First-principles data

Within harmonic transition-state theory on optB88-vdW//rev-vdW-DF2, the reaction H2* → 2 H* on Ru/Si-terminated CsCl-type RuSi(110) (remark: the same calculation in rev-vdW-DF2 missed its lab check on barriers) is found to have a base-10 logarithm of the forward reaction rate constant in s⁻¹ at 200 °C of 12.4, a base-10 logarithm of the forward reaction rate constant in s⁻¹ at 300 °C of 12.5, a base-10 logarithm of the forward reaction rate constant in s⁻¹ at 400 °C of 12.6, a common logarithm of the rate constant of the back reaction in s⁻¹ per site, at 300 °C and unit coverages of 10.9 and a base-10 logarithm of the reactive sticking coefficient at 300 °C of -0.5.

MoO(NH)(OH)* decomposition to Mo(NH)(OH)* + O* over Mo/N-terminated β-Mo₂N(001) was studied in harmonic transition-state theory on RPBE//rev-vdW-DF2, where its base-10 logarithm of the forward reaction rate constant in s⁻¹ at 200 °C equals 3.5, its base-10 logarithm of the forward reaction rate constant in s⁻¹ at 300 °C equals 5.2, its base-10 logarithm of the forward reaction rate constant in s⁻¹ at 400 °C equals 6.4 and its common logarithm of the rate constant of the back reaction in s⁻¹ per site, at 300 °C and unit coverages equals 8.0.

splitting of Ru(C₂H₅)(CO)* into co-products Ru(C₂H₅)* and CO* on the (0001) face of ruthenium was studied in harmonic transition-state theory on r²SCAN+rVV10//rev-vdW-DF2 (remark: the same calculation in rev-vdW-DF2 missed its lab check on barriers), where its base-10 logarithm of the forward reaction rate constant in s⁻¹ at 200 °C equals 9.9, its base-10 logarithm of the forward reaction rate constant in s⁻¹ at 300 °C equals 10.5, its base-10 logarithm of the forward reaction rate constant in s⁻¹ at 400 °C equals 10.9 and its common logarithm of the rate constant of the back reaction in s⁻¹ per site, at 300 °C and unit coverages equals 9.1.

*CH₃NH → *CH₃N + *H on theta-CuAl₂(001) (Al-terminated) was studied in harmonic transition-state theory on r²SCAN+rVV10//rev-vdW-DF2 (remark: the same calculation in rev-vdW-DF2 missed its lab check on barriers), where its base-10 logarithm of the forward reaction rate constant in s⁻¹ at 200 °C equals 1.2, its base-10 logarithm of the forward reaction rate constant in s⁻¹ at 300 °C equals 3.4, its base-10 logarithm of the forward reaction rate constant in s⁻¹ at 400 °C equals 4.9 and its common logarithm of the rate constant of the back reaction in s⁻¹ per site, at 300 °C and unit coverages equals 1.8.